Simulation summary

crystal & system & method & remark & result \\
\hline
clean (100) surface of TiN & WCl5 adsorbed on a full inhibitor layer of bis(dimethylamino)dimethylsilane (bound by SiMe2(NMe2)2 → SiC4H12N* + C2H6N*; 1.1 per nm²), less one molecule per cell,, 10 Pa gas pressure, 1.78 nm² cell & transition-state theory on optB88-vdW//r2SCAN+rVV10 & not checked against measurements; its electronic state is in doubt; with estimated vibrations & log10(equilibrium coverage) of the molecularly adsorbed species at 400 °C, as a fraction of sites and with reactions neglected 0.0 \\
methyl-functionalized amorphous SiO2 (model of SiOCH) with 2.8 Si-CH3/nm² and 1.4 OH/nm² & tricarbonyl(1,3-cyclohexadiene)ruthenium adsorbed on a full inhibitor layer of butylphosphonic acid (bound by BuPO3H2 + OH* → PC4H10O3* + H2O; 0.7 per nm²), 10 Pa gas pressure, 1.45 nm² cell & transition-state theory on HSE06-D3(BJ)//r2SCAN+rVV10 & not checked against measurements; one patch of a glass that a learned potential made; the slab may have a lower form; with estimated vibrations & log10(equilibrium coverage) of the molecularly adsorbed species at 250 °C, as a fraction of sites and with reactions neglected -7.8 \\
bare (111) face of copper & HfCl4 adsorbed on a full inhibitor layer of hexanethiol (bound by HexSH → C6H13S* + ½ H2; 6.1 per nm²), 10 Pa gas pressure, 1.48 nm² cell & transition-state theory on optB88-vdW//r2SCAN+rVV10 & not checked against measurements; with estimated vibrations & log10(equilibrium coverage) of the molecularly adsorbed species at 250 °C, as a fraction of sites and with reactions neglected -9.7 \\
amorphous HfO2 film surface with an areal OH density of 6.7/nm² & H2O adsorbed on a full inhibitor layer of (diethylamino)trimethylsilane (bound by SiMe3(NEt2) + H* → SiC3H9* + C4H11N; 2.5 per nm²), 10 Pa gas pressure, 1.19 nm² cell & transition-state theory on HSE06-D3(BJ)//r2SCAN+rVV10 & r2SCAN+rVV10 missed its lab check on layers' densities and losses; one patch of a glass that a learned potential made & log10(equilibrium coverage) of the molecularly adsorbed species at 250 °C, as a fraction of sites and with reactions neglected -4.6 \\